Task: estimate the HISS result for La₂BiTe [No. 166].
Answer: N(E) within ~0.4 eV of EF 0.365 states/eV per atom

Task: estimate the r²SCAN result for a thin film exposing the (0001) face of Mn₂Ga₂Si (thickness ≈ 10 Å, indices referred to the ordered cell, In substituted for the outermost Ga).
Answer: net spin moment 1.24 μB/atom

Q: What does PBEsol give for a tin atom occupying a tantalum lattice site in Zr₂TaRh [No. 123] (1 of 8 replaced)?
A: The substitution energy E_sub is -1.11 eV.

Task: estimate the HSE06 result for the Fe₃Co₂(110) surface [No. 123] (d_slab = 4.0 Å).
Answer: theoretical energy gap 0.00 eV

Q: What does vdW-DF2 give for the (001) surface of Ag2In [I41/amd] (12.6 Å film)?
A: The N(E) within ~0.2 eV of EF is 0.389 states/eV per atom.

Task: estimate the PBEsol result for the (100) surface of CaNbO3 [Pnma] (11.3 Å film).
Answer: N(E) within ~0.2 eV of EF 0.409 states/eV per atom

Q: What does r²SCAN give for Hf₆Ni₂CO [No. 12]?
A: The cell volume per atom is 15.7 Å³ per atom.

Q: What does LDA give for the Y₂RuCo(110) surface [No. 225] (d_slab = 14.1 Å)?
A: The theoretical energy gap is 0.00 eV.

Task: estimate the WC result for the TiCuSb(001) surface [No. 139] (d_slab = 20.1 Å).
Answer: N(E) within ~0.2 eV of EF 0.683 states/eV per atom

Task: estimate the PBEsol0 result for Sr₄NbSb₃O₁₄ [No. 8] (remark: doubtful: it includes the strain energy of another functional's geometry).
Answer: ΔE_mix vs. Cmc21 Sr₂Nb₂O₇ and Cmc21 Sr₂Sb₂O₇ -7.100 meV/atom

Task: estimate the r²SCAN+rVV10 result for a neutral astatine vacancy defect in MnAt₂ [No. 12] (Mn-rich limit, 36-atom supercell).
Answer: ΔEf 2.01 eV

Task: estimate the LDA result for a two-dimensional structure of TiSnTaS₆ [No. 8] (2L).
Answer: N(E) within ~0.2 eV of EF 0.304 states/eV per atom

Task: estimate the HSE06 result for neutral antisite iron on the nickel sublattice in FePtNi₂ [No. 139] (calculated in a cell of 32 atoms).
Answer: N(E) within ~0.4 eV of EF 0.288 states/eV per atom, spin polarization around the Fermi energy -31.86 %, total spin magnetic moment of the cell 46.03 μB and largest atomic spin magnetic moment 3.531 μB

Task: estimate the optPBE-vdW result for a (001) film of ScPdGa (about 8 Å thick).
Answer: theoretical energy gap 0.00 eV

Q: What does HSE06 give for the Pb₂SnS₂Te(10-10) surface [No. 164] (d_slab = 14.8 Å)?
A: The E_vac − E_CBM is 3.89 eV.

Q: What does r²SCAN give for a chlorine atom occupying a tellurium lattice site (site 2 of 2) in ScTe [No. 194] (1 of 16 replaced)?
A: The unit-cell edge length a is 4.121 Å, the unit cell dimension c is 13.79 Å, the mean dopant–neighbour distance over the 6 closest atoms is 3.153 Å and the relative change in volume per atom is -0.171 %.

Q: What does mBEEF give for a neutral indium vacancy defect in In₂Se₅ [No. 87] (calculated in a cell of 28 atoms)?
A: The total spin magnetic moment of the cell is 3.003 μB and the largest atomic spin magnetic moment is 0.220 μB.

Q: What does optB88-vdW give for a neutral N vacancy in Ti3NbN [Pm-3m] (35-atom cell)?
A: The N(E) within ~0.4 eV of EF is 0.842 states/eV per atom.

Task: estimate the PBEsol result for the GdO₂(010) surface [No. 12] (d_slab = 5.8 Å).
Answer: average nearest-neighbor distance 1.959 Å, film thickness measured between the outermost atomic centers 3.870 Å and shortest interatomic contact 1.479 Å

Task: estimate the r²SCAN result for MnFe₃Se₄ [No. 111].
Answer: largest atomic spin magnetic moment 3.232 μB

Task: estimate the r²SCAN result for the ZrCuSi₂(100) surface [No. 129] (d_slab = 5.5 Å).
Answer: work function 4.27 eV

Q: What does HSE06 give for a tungsten atom occupying a zirconium lattice site in ZrIr₂Pd [No. 123] (1 of 8 replaced)?
A: The substitution energy E_sub is 2.34 eV.

Task: estimate the rev-vdW-DF2 result for an antimony atom occupying a tellurium lattice site (site 1 of 2) in Hf₄SnSe₈Te₂ [No. 156] (1 of 6 replaced).
Answer: N(E) within ~0.4 eV of EF 0.173 states/eV per atom

Task: estimate the LDA result for the YMn₂B₂(100) surface [No. 139] (d_slab = 5.1 Å).
Answer: net spin moment 0.62 μB/atom

Q: What does r²SCAN give for the Sc₃Cu₂Al(101) surface [No. 123] (d_slab = 6.1 Å)?
A: The surface energy per unit area is 1.65 J m⁻².

Q: What does HSEsol give for a neutral molybdenum vacancy defect (site 2 of 3) in Hf₂Ta₃Mo₃C₈ [No. 1] (calculated in a cell of 32 atoms)?
A: The N(E) within ~0.4 eV of EF is 0.223 states/eV per atom.

Task: estimate the HSEsol result for Pb substituting for Ga (12-fold site) in ZrMnGa5 [P4/mmm] (1 in 20) (remark: doubtful).
Answer: total spin magnetic moment of the cell 10.98 μB

Q: What does HISS give for the MnZn₂N₃(100) surface [No. 36] (d_slab = 9.4 Å) (remark: not the ground state)?
A: The largest atomic spin magnetic moment is 2.010 μB.

Q: What does PBEsol give for Sc₄GeTe₄ [No. 12]?
A: The N(E) within ~0.2 eV of EF is 0.169 states/eV per atom.

Q: What does r²SCAN give for a thin film exposing the (110) face of VNi₅ (~9 Å thick ({311} of the parent cubic lattice), outermost Ni replaced by Co) (remark: doubtful)?
A: The work function is 4.47 eV.

Q: What does PET-OMAD-S (machine-learned potential) give for Zr4Ru [R-3m]?
A: The ΔHf is -0.26 eV atom⁻¹.

Q: What does r²SCAN give for F substituting for O in La4O [Pm-3m] (25% F)?
A: The N(E) within ~0.4 eV of EF is 1.078 states/eV per atom.